Within r2SCAN+rVV10, Sr2ScO3I (P4/nmm, #129) is found to have a formation enthalpy of -3.2 eV per atom. Within DFT-r2SCAN, Al3BC (P6_3/mmc, #194) is found to have a formation enthalpy of -0.2 eV per atom. the magnesium beryllium hydride MgBe2H6 (C2, #5) was studied in DFT-HSE06, where its formation enthalpy equals -0.1 eV per atom. Within r2SCAN+rVV10, CrVO(PO4) (Imma) is found to have a formation enthalpy of -2.5 eV per atom. Within DFT-PBE, the lithium beryllium oxide Li10Be2O7 (P1, #1) is found to have a formation enthalpy of -2.0 eV per atom. molybdenum mononitride (MoN) (P6_3/mmc, #194) was studied in DFT-r2SCAN, where its formation enthalpy equals -0.3 eV per atom. As measured, MoN (phase not stated) has a formation enthalpy of -70 kJ/mol. the lithium yttrium sulfide LiYS2 (I4_1/amd, #141) was studied in r2SCANh, where its formation enthalpy equals -2.2 eV per atom. the magnesium manganese arsenide MgMn2As2 (P4_2/nmc, #137) was studied in r2SCAN+rVV10, where its formation enthalpy equals -0.5 eV per atom.